Simulation summary

Q: What does MACE-MPA-0 (machine-learned potential) give for LiIrS₂ (#166)?
A: The formation enthalpy is -0.66 eV atom⁻¹.

Task: estimate the HSE06 hybrid DFT result for chalcopyrite ZnSnAs2 (I-42d).
Answer: formation enthalpy -0.27 eV atom⁻¹
Measurements on it find a formation enthalpy of -58.6 kJ/mol.

Task: estimate the LAK result for HfTi2C2 (R-3m) (remark: doubtful: it includes the strain energy of another functional's geometry).
Answer: formation enthalpy -0.82 eV atom⁻¹

Q: What does GGA-PBEsol give for ordered CdGe₀.₅Sn₁.₅Se₃ (#12)?
A: The formation enthalpy is -0.40 eV atom⁻¹.

Q: What does SevenNet-0 (machine-learned potential) give for ordered EuCuSi₀.₅Ge₀.₅ (#187)?
A: The formation enthalpy is -0.48 eV atom⁻¹.

Task: estimate the PET-MAD-S 1.6 (machine-learned potential) result for Al2B5N6P (R3m).
Answer: formation enthalpy -0.89 eV atom⁻¹

Q: What does HSE06 hybrid DFT give for Mg₂NiAg (#123) (remark: doubtful: it includes the strain energy of another functional's geometry)?
A: The formation enthalpy is -0.18 eV atom⁻¹.

Q: What does r²SCAN+SOC give for Cs₃ScF₆ (#87)?
A: The formation enthalpy is -3.56 eV atom⁻¹.

Task: estimate the GGA-PBEsol result for YScIn₂N₄ (#65).
Answer: formation enthalpy -0.84 eV atom⁻¹

Task: estimate the OFR2 result for La₂CuZnSi₂ (#187) (remark: doubtful: it includes the strain energy of another functional's geometry).
Answer: formation enthalpy -0.68 eV atom⁻¹

Task: estimate the MS-PBEl result for Cu₃Ni (#25).
Answer: formation enthalpy 0.04 eV atom⁻¹

Task: estimate the DFT-LDA result for ordered CaAl₀.₅Ga₀.₅TaO₅ (#5) (remark: doubtful: it includes the strain energy of another functional's geometry).
Answer: formation enthalpy -3.17 eV atom⁻¹

Q: What does GGA-PBEsol give for NiAg₂SnTe₄ (#121)?
A: The formation enthalpy is -0.05 eV atom⁻¹.

Task: estimate the SCAN+rVV10 result for ScGaAlN₃ (#44).
Answer: formation enthalpy -1.27 eV atom⁻¹

Task: estimate the r2SCAN meta-GGA result for AgSnSeF (#129).
Answer: formation enthalpy -0.99 eV atom⁻¹

Q: What does OFR2 give for LiBa₂AgAs₂ (#187)?
A: The formation enthalpy is -0.99 eV atom⁻¹.

Task: estimate the r²SCAN-L result for CdGa₂Te₂Se₂ (#5) (remark: doubtful: it includes the strain energy of another functional's geometry).
Answer: formation enthalpy -0.57 eV atom⁻¹

Task: estimate the GGA-PBEsol result for Cd2MnSe3 (P63mc) (remark: not the ground state).
Answer: formation enthalpy -0.44 eV atom⁻¹

Q: What does PET-OMAD-S (machine-learned potential) give for KNaCdSnS₄ (#82)?
A: The formation enthalpy is -0.83 eV atom⁻¹.

Q: What does TM give for TaRuPtPd (#47)?
A: The formation enthalpy is -0.47 eV atom⁻¹.

Q: What does HSE06 hybrid DFT give for RbMg₄P₃ (#123) (remark: doubtful: it includes the strain energy of another functional's geometry)?
A: The formation enthalpy is -0.73 eV atom⁻¹.

Q: What does optB88-vdW give for BaSrPtI (#11) (remark: doubtful: it includes the strain energy of another functional's geometry)?
A: The formation enthalpy is -1.35 eV atom⁻¹.

Task: estimate the SCAN result for YAgF4 (P4/mmm) (remark: doubtful: it includes the strain energy of another functional's geometry).
Answer: formation enthalpy -3.33 eV atom⁻¹

Q: What does HSE06 hybrid DFT give for ScZn₂Al (#123) (remark: doubtful: it includes the strain energy of another functional's geometry)?
A: The formation enthalpy is -0.34 eV atom⁻¹.